La2CoNiO6 (R-3, rhombohedral), +3.6% shear strain between [11-20] and [1-100] | optB88-vdW | net magnetic moment μ 0.22 μB per atom
Hf2Mn3Fe (R-3m, rhombohedral), +2% uniaxial strain along [0001] | DFT-r2SCAN | net magnetic moment μ 0.91 μB per atom
Ni2AuAg (Fm-3m, cubic), on the lattice of Ni2AuSn | r2SCAN+SOC | net magnetic moment μ 0.21 μB per atom
Gd2AsO2 (I4/mmm, tetragonal) | WC | net magnetic moment μ 2.79 μB per atom
HfNbMn2 (P4/mmm, tetragonal) | rev-vdW-DF2 | net magnetic moment μ 0.09 μB per atom
CoPt8 (I4/mmm, tetragonal), +1.5% biaxial strain in the (001) plane, other dimensions held | r2SCAN+rVV10 | net magnetic moment μ 0.47 μB per atom
CaGd2InS (P4/mmm, tetragonal) | DFT-PBEsol (remark: not the ground state) | net magnetic moment μ 2.85 μB per atom
Cu2NiO2 (P-3m1, trigonal) | DFT-r2SCAN | net magnetic moment μ 0.29 μB per atom
VRhCo4 (F-43m) | PBEsol+SOC (remark: doubtful) | net magnetic moment μ 0.93 μB per atom
TiAg2 (Cmcm, orthorhombic) | DFT-HSE06 (remark: not the ground state) | net magnetic moment μ 0.26 μB per atom
manganese aluminum (Pm-3m, cubic), -0.8% biaxial strain in the (110) plane | DFT-r2SCAN | net magnetic moment μ 1.63 μB per atom
C15 LaCo2 (Fd-3m, cubic) | PBEsol+SOC | net magnetic moment μ 0.40 μB per atom
UCdNAs (R-3m) | DFT-r2SCAN | net magnetic moment μ 0.33 μB per atom
MnFeZnAl3 (I4/mmm), on the lattice of MnFeAgAl3 | PBEsol+SOC | net magnetic moment μ 0.41 μB per atom
ZrVS3Te (P3m1, trigonal) | rVV10 | net magnetic moment μ 0.19 μB per atom
Fe3N2 (I4/mmm, tetragonal), -0.75% uniaxial strain along [100] | SCAN (remark: not the ground state) | net magnetic moment μ 0.00 μB per atom
CoPdNi2N (P4/mmm) | OFR2 | net magnetic moment μ 0.59 μB per atom
FeAsS4 (C2/m) | rev-vdW-DF2 (remark: not the ground state) | net magnetic moment μ 0.17 μB per atom
V4SnTe8 (F-43m, cubic) | DFT-r2SCAN | net magnetic moment μ 0.60 μB per atom
Ti2PdFeZn2In2 (P-4m2, tetragonal) | r2SCAN+rVV10 (remark: doubtful) | net magnetic moment μ 0.13 μB per atom
gadolinium vanadate (P4/nbm, tetragonal) | PBEsol+U | net magnetic moment μ 1.17 μB per atom
LiLu2RuO6 (P21/c, monoclinic), -2.4% uniaxial strain along [010] | DFT-r2SCAN | net magnetic moment μ 0.30 μB per atom
CoPdNi4 (Cmmm), +2.25% biaxial strain in the (001) plane | DFT-PBEsol | net magnetic moment μ 0.80 μB per atom
MoMnIrGe (Imm2, orthorhombic) | DFT-r2SCAN (remark: doubtful) | net magnetic moment μ 0.52 μB per atom